Calculated properties

Calculations on dissociative electron attachment to gas-phase SiF$_{3}$(NH$_{3}$) producing SiF$_{3}$⁻ and NH$_{3}$ with CCSD(T)//ωB97X-D3(BJ) (remark: not checked against measurements) yield a thermochemical threshold at 0 K of -1.99 eV.
Calculations on the reaction of H$_{3}$O⁺(aq) with the Ta$_{2}$O$_{5}$ model cluster TaO(OH)$_{2}$-OTaO(OH)$_{2}$ that hydrolyzes the Ta–O bond (1 M etchant, +6 explicit H2O, hydrolytic cleavage) with LC-ωPBE-D3(BJ)/SMD//B3LYP-D4 (remark: this method missed its lab check; the metal has fewer neighbors than in many solids, so may react far more easily than its film; the metal may hold too few waters; ωB97M-V's barriers on metals are below measured ones; forms with a further bridge, which can be much lower, were left out) yield a ΔG‡ at 25 °C (maximum rise in G from the reactants or any prior minimum) of 103.9 kJ mol⁻¹ and a lg(k/s⁻¹) per bond from Eyring theory at 25 °C and c(etchant) = 1 mol/L of -5.4.
Calculations on a Zn atom (bonded to 5 O; to 6 O without the defect; 2.04 Å from the defect) at an O vacancy (charge 0; the missing O was bonded to 1 Ga and 3 Zn; nearest metals Zn at 1.4 Å, Ga at 1.6 Å, Zn at 2.0 Å, Zn at 2.0 Å and Ga at 3.1 Å) in amorphous In-Ga-Zn oxide (In:Ga:Zn = 1:3:2) with HSE06 on r2SCAN geometries (remark: such values missed their lab check; a learned potential made the glass; the sign means little, as η is near 1) yield a ⁶⁷Zn quadrupole coupling C_Q (eQV_zz/h) of -12.7 MHz.
With r2SCAN+rVV10, we obtain for the reaction SiMe3(NMe2) → SiMe3* + NMe2* (dissociative adsorption) on bare α-Al2O3(0001) (1.37 nm² cell) a product-state bond length of the newly formed Si–O bond of 1.70 Å and a product-state bond length of the newly formed N–Al bond of 1.81 Å.